BCl* → B* + Cl* on Ru(0001) by rev-vdW-DF2 (remark: this method missed its lab check) => Ea from the adsorbed reactant 0.61 eV
the reaction Al(CH3)Cl* → AlCl* + CH3* on Mo(111) by rev-vdW-DF2 (remark: this method missed its lab check) => Ea from the adsorbed reactant 0.44 eV
elementary step CH3O* + * → CH3* + O* on Rh(211) by r2SCAN+rVV10//rev-vdW-DF2 (remark: the same calculation in rev-vdW-DF2 missed its lab check; the slab's lower magnetic state isn't used) => Ea from the adsorbed reactant 1.56 eV
cyclo[C(C)CHCHCHCH]* → cyclo[C(C)CCHCHCH]* + H* on Ir(211) by rev-vdW-DF2 (remark: this method missed its lab check) => Ea from the adsorbed reactant 0.87 eV